DFT results

Crystal  System  Theory  Bond length from Nb to the ligand's sulfuryl O [Å]  Shortest Nb–O(hydroxide) distance [Å]  Maximum Nb–OH bond distance [Å]  Minimum Nb–O(H2O) bond distance [Å]  d_max(Nb–OH2) [Å]
aqueous-phase [Nb(SO4)(OH)3(H2O)2]  distorted octahedral, singlet, ligand bound by 1 sulfuryl O; ligand, in any protonation state: sulfate  B3LYP-D4/C-PCM with no outer waters  1.999  1.873  1.882  2.224  2.249